r2SCAN+rVV10 gives Cs2TiBr4Cl2 (C2/m) a quadrupole coupling size (Ti) of 13.7 MHz, a highest NQR line (Ti) of 2.94 MHz, a field gradient Vzz (Br) of 20.2 ×10²¹ V/m², a field gradient's asymmetry (Br) of 0.15, a quadrupole coupling size (Br) of 151 MHz and a highest NQR line (Br) of 75.7 MHz.

r²SCAN gives Sc₃Co₂In₃ intermetallic (P-62m, hexagonal) a quadrupole coupling size (Co) of 38.7 MHz, a highest NQR line (Co) of 8.13 MHz, a field gradient Vzz (In) of 13.6 ×10²¹ V/m², a field gradient's asymmetry (In) of 0.94, a quadrupole coupling size (In) of 254 MHz and a highest NQR line (In) of 39.2 MHz.

r²SCAN predicts that Sr₃ScAl₂O₈ (strontium scandium aluminum oxide) (C2/c, monoclinic) has a quadrupole coupling size (Al) of 2.71 MHz and a highest NQR line (Al) of 0.800 MHz.

r²SCAN gives Ta₆ReTc intermetallic (I4/mmm, tetragonal) a quadrupole coupling size (Tc) of 10.8 MHz and a highest NQR line (Tc) of 1.81 MHz.

r2SCAN+rVV10 gives Zr(HPO₃)₂ (P-3, trigonal) a quadrupole coupling size (O) of 5.35 MHz and a highest NQR line (O) of 1.61 MHz.

r²SCAN predicts that BaPdIrO6 (P312) has a quadrupole coupling size (O) of 5.16 MHz and a highest NQR line (O) of 1.41 MHz.

r²SCAN predicts that LiPb₂MnO₆ (lithium lead manganese oxide) (R3, rhombohedral) has a quadrupole coupling size (Mn) of 0.983 MHz and a highest NQR line (Mn) of 0.295 MHz.

r²SCAN gives CaPtGa₂Al intermetallic (Imm2, orthorhombic) a quadrupole coupling size (Al) of 7.15 MHz and a highest NQR line (Al) of 2.14 MHz.

r²SCAN gives LaMg₂MnN₄ (lanthanum magnesium manganese nitride) (Pmn2₁, orthorhombic) a quadrupole coupling size (Mg) of 4.63 MHz, a highest NQR line (Mg) of 1.28 MHz, a field gradient Vzz (Mn) of -1.97 ×10²¹ V/m², a field gradient's asymmetry (Mn) of 0.12, a quadrupole coupling size (Mn) of 15.7 MHz and a highest NQR line (Mn) of 4.69 MHz.

r²SCAN predicts that CsSr₂OsO₅ (cesium strontium osmium oxide) (Immm, orthorhombic) has a quadrupole coupling size (Sr) of 23.0 MHz and a highest NQR line (Sr) of 3.75 MHz.

r2SCAN+U gives LaCoTeO₆ (P312, trigonal) a quadrupole coupling size (Co) of 4.89 MHz, a highest NQR line (Co) of 1.05 MHz, a field gradient Vzz (Te) of 3.82 ×10²¹ V/m², a field gradient's asymmetry (Te) of 0.00, a field gradient Vzz (O) of -9.36 ×10²¹ V/m² and a field gradient's asymmetry (O) of 0.95.

r²SCAN predicts that high-pressure spodumene (LiAlSi₂O₆) has a quadrupole coupling size (Al) of 1.78 MHz and a highest NQR line (Al) of 0.495 MHz.

r²SCAN gives Y₃CuAl₃Ge₂ (yttrium copper aluminum germanide) (P-62m, hexagonal) a quadrupole coupling size (Ge) of 47.5 MHz and a highest NQR line (Ge) of 7.91 MHz.

r2SCAN+rVV10 predicts that Cr₂GeVTe₆ (R3, rhombohedral) has a quadrupole coupling size (V) of 5.79 MHz and a highest NQR line (V) of 1.24 MHz.

r²SCAN predicts that La2Ag3InAl4 (P-4m2) has a quadrupole coupling size (In) of 176 MHz and a highest NQR line (In) of 29.3 MHz.

r²SCAN gives CaMgPtGa intermetallic (Amm2, orthorhombic) a quadrupole coupling size (Ga) of 11.0 MHz and a highest NQR line (Ga) of 5.67 MHz.

r2SCAN+rVV10 predicts that BaCaGeSe₄ (P2₁/m, monoclinic) has a quadrupole coupling size (Ca) of 1.73 MHz, a highest NQR line (Ca) of 0.347 MHz, a field gradient Vzz (Ge) of 1.65 ×10²¹ V/m², a field gradient's asymmetry (Ge) of 0.33, a quadrupole coupling size (Ge) of 7.81 MHz and a highest NQR line (Ge) of 1.29 MHz.

r²SCAN predicts that SrCa₂MgNi intermetallic (P4/mmm, tetragonal) has a quadrupole coupling size (Ca) of 3.24 MHz, a highest NQR line (Ca) of 0.694 MHz, a field gradient Vzz (Mg) of -2.67 ×10²¹ V/m², a field gradient's asymmetry (Mg) of 0.00, a quadrupole coupling size (Mg) of 12.9 MHz and a highest NQR line (Mg) of 3.86 MHz.

r²SCAN gives Zn₂MnWN₄ (zinc manganese tungsten nitride) (I-42m, tetragonal) a quadrupole coupling size (Mn) of 34.0 MHz, a highest NQR line (Mn) of 10.2 MHz, a field gradient Vzz (W) of -3.30 ×10²¹ V/m², a field gradient's asymmetry (W) of 0.01, a field gradient Vzz (N) of -1.46 ×10²¹ V/m² and a field gradient's asymmetry (N) of 0.84.

r²SCAN gives CaLaPd₅P₂ (calcium lanthanum palladium phosphide) (P4/mmm, tetragonal) a quadrupole coupling size (La) of 27.9 MHz, a highest NQR line (La) of 5.97 MHz, a field gradient Vzz (P) of 7.68 ×10²¹ V/m² and a field gradient's asymmetry (P) of 0.00.

r²SCAN predicts that Mg4IrZn (I4/mcm) has a quadrupole coupling size (Zn) of 29.0 MHz and a highest NQR line (Zn) of 8.71 MHz.

r2SCAN+rVV10 gives RbKTl₂I₄ (rubidium potassium thallium iodide) (P2/m, monoclinic) a quadrupole coupling size (K) of 0.283 MHz and a highest NQR line (K) of 0.151 MHz.

r²SCAN gives Ti₄GaAs (titanium gallium arsenide) (P4/mcc, tetragonal) a quadrupole coupling size (Ga) of 23.3 MHz, a highest NQR line (Ga) of 11.6 MHz, a field gradient Vzz (As) of 19.0 ×10²¹ V/m², a field gradient's asymmetry (As) of 0.00, a quadrupole coupling size (As) of 143 MHz and a highest NQR line (As) of 71.4 MHz.

r²SCAN predicts that CuNiSe₂ (copper nickel selenide) (Pc, monoclinic) has a quadrupole coupling size (Ni) of 14.7 MHz and a highest NQR line (Ni) of 7.43 MHz.

r²SCAN gives LaMoB₄ (lanthanum molybdenum boride) (Pbam, orthorhombic) a quadrupole coupling size (Mo) of 0.408 MHz and a highest NQR line (Mo) of 0.118 MHz.

r2SCAN+rVV10 gives LaMnC (lanthanum manganese carbide) (P4/nmm, tetragonal) a quadrupole coupling size (Mn) of 27.7 MHz, a highest NQR line (Mn) of 8.30 MHz, a field gradient Vzz (C) of 0.33 ×10²¹ V/m² and a field gradient's asymmetry (C) of 0.00.

r2SCAN+rVV10 gives Li₂Ba₂BiP (lithium barium bismuth phosphide) (P-6m2, hexagonal) a quadrupole coupling size (Bi) of 152 MHz, a highest NQR line (Bi) of 25.3 MHz, a field gradient Vzz (P) of -0.82 ×10²¹ V/m² and a field gradient's asymmetry (P) of 0.00.

r2SCAN+rVV10 predicts that NaAu₂Sb₂ (sodium gold antimonide) (C2/m, monoclinic) has a quadrupole coupling size (Sb) of 169 MHz and a highest NQR line (Sb) of 48.3 MHz.

r²SCAN gives AlB2-type LuB2 (P6/mmm) a quadrupole coupling size (B) of 0.346 MHz and a highest NQR line (B) of 0.173 MHz.

r²SCAN gives MnAgAuGa intermetallic (P-4m2, tetragonal) a quadrupole coupling size (Ga) of 7.57 MHz and a highest NQR line (Ga) of 3.79 MHz.

r²SCAN gives LaZn₂Sn₂ intermetallic (I4/mmm, tetragonal) a quadrupole coupling size (Zn) of 4.68 MHz, a highest NQR line (Zn) of 1.40 MHz, a field gradient Vzz (Sn) of 13.2 ×10²¹ V/m² and a field gradient's asymmetry (Sn) of 0.00.

r2SCAN+U gives Sr2CoTeO6 (P-1) a quadrupole coupling size (Co) of 89.3 MHz, a highest NQR line (Co) of 19.1 MHz, a field gradient Vzz (Te) of 0.34 ×10²¹ V/m² and a field gradient's asymmetry (Te) of 0.67.